Computed values

compound & space group & theory & result \\
\hline
orthorhombic Tl$_2$CuNbS$_4$ & Fddd, #70 & r2SCAN+rVV10 shifted to the HSE06 gap & calculated absorption threshold measured from the band-gap energy 0.54 eV; direct absorption edge (α = 10 μm⁻¹) 3.14 eV; 589 nm absorption coefficient due to k-conserving transitions 0.00 per μm; ideal solar conversion efficiency of a 0.5 micron thick PV cell without phonon-assisted absorption 6.8 % \\
hexagonal Zr$_5$ZnGe$_3$ & P6$_3$/mcm, #193 & r²SCAN & reflectivity (450 nm) 45 %; reflectivity (550 nm) 50 %; reflectivity (633 nm) 49 %; reflectivity (650 nm) 49 % \\
tetragonal CaLaGa$_2$ & P4/mmm, #123 & r²SCAN & mean atoms-in-molecules (AIM) charge on Ca 1.31 e; mean atoms-in-molecules (AIM) charge on La 1.18 e; mean atoms-in-molecules (AIM) charge on Ga -1.25 e \\
trigonal CsRbNaBi & P$\bar{3}$m1, #164 & r2SCAN+rVV10 & E$_f$ -0.52 eV per atom \\